DFT results

Ir2S3 in Pbcn was studied in r2SCAN, where its bulk modulus equals 191 GPa.

Cr3GaNa4O8 in R-3m was studied in r2SCAN+U, where its O 2p orbital occupancy per atom equals 5.1 and its band center ε_2p − E_VBM of occupied O states equals -3.12 eV.

Within r2SCAN+rVV10, C13H18N4O2 in P-1 is found to have a first-neighbor distance r(C–H) of 1.08 angstrom, a first-neighbor distance r(C–O) of 1.21 angstrom, a first-neighbor distance r(C–N) of 1.34 angstrom and a shortest N–N distance of 1.35 angstrom.

C15H16N4O2 in P-1 was studied in r2SCAN+rVV10, where its mean Bader charge on carbon atoms equals 0.28 e, its mean Bader charge on hydrogen atoms equals 0.22 e, its mean Bader charge on oxygen atoms equals -1.24 e and its mean Bader charge on nitrogen atoms equals -1.31 e.

Zr8Co2Ru in C2/m was studied in r2SCAN, where its bare Drude plasma energy equals 2.37 eV, its minimum Drude plasma frequency over polarization directions equals 1.96 eV, its energy of the lowest plasmon mode equals 16.32 eV, its solar absorptivity of the opaque material equals 41 %, its luminous transmittance of a 10 nm thick film equals 17 % and its width of the hyperbolic frequency range equals 0.00 eV.

KTlF2 in P21/m was studied in r2SCAN, where its ΔE(VB1–VB2) equals 0.08 eV.

Within r2SCAN, AlGaO3 in Pna21 is found to have a mean Bader charge on gallium atoms of 2.02 e, a mean Bader charge on aluminum atoms of 2.58 e and a mean Bader charge on oxygen atoms of -1.53 e.

Within r2SCAN, NbAu2Zn in P4/mmm is found to have a mean Bader atomic volume of niobium of 14.6 Å^3, a mean Bader atomic volume of gold of 19.9 Å^3 and a mean Bader atomic volume of zinc of 11.6 Å^3.

Within r2SCAN+U, AuCr3O8 in C2/m is found to have a first-neighbor distance r(Cr–O) of 1.63 angstrom and a first-neighbor distance r(Au–O) of 1.97 angstrom.

Within r2SCAN, Tl3Dy5 in P63/mcm is found to have a DOS at E_F with SOC of 1.04 per eV per atom.

Cr2NbP in Cmcm was studied in r2SCAN, where its 44 component of the elastic stiffness tensor in Voigt notation equals 98.0 GPa, its 55 component of the elastic stiffness tensor in Voigt notation equals 126 GPa and its 66 component of the elastic stiffness tensor in Voigt notation equals 112 GPa.

AlCr2Si3 in P4mm was studied in r2SCAN, where its bare Drude plasma energy equals 2.72 eV, its minimum Drude plasma frequency over polarization directions equals 2.10 eV, its energy of the lowest plasmon mode equals 21.14 eV, its solar absorptivity of the opaque material equals 56 %, its luminous transmittance of a 10 nm thick film equals 25 % and its width of the hyperbolic frequency range equals 0.00 eV.

Within r2SCAN+rVV10, Ag2As2Se5 in C2/m is found to have a zz component of the Ag electric-field-gradient tensor in its principal axis system of 3.31 ×10²¹ V/m², a quadrupole asymmetry parameter for silver of 0.00, a zz component of the As electric-field-gradient tensor in its principal axis system of -14.3 ×10²¹ V/m², a quadrupole asymmetry parameter for arsenic of 0.16, an As quadrupolar coupling constant C_Q (absolute value) of 107 MHz and a maximum arsenic nuclear quadrupole resonance (NQR) frequency of 53.8 MHz.

Within r2SCAN, HfBaF6 in R-3m is found to have a first-neighbor distance r(Hf–F) of 2.00 angstrom and a first-neighbor distance r(Ba–F) of 2.78 angstrom.

Within r2SCAN, SnIn6Ca in P4/mmm is found to have a shear modulus μ of 9.0 GPa, an elastic modulus (E) of 25.1 GPa, a Poisson ratio (ν) of 0.40, a mass density of 6.64 g/cm^3, a bulk modulus (K) of 40.5 GPa and a universal anisotropy factor A_U of 2.5.

C8H6CdClN3O3S in P21 was studied in r2SCAN+rVV10, where its zz component of the Cl electric-field-gradient tensor in its principal axis system equals -7.16 ×10²¹ V/m², its quadrupole asymmetry parameter for chlorine equals 0.28, its Cl quadrupolar coupling constant C_Q (absolute value) equals 14.1 MHz and its maximum chlorine nuclear quadrupole resonance (NQR) frequency equals 7.16 MHz.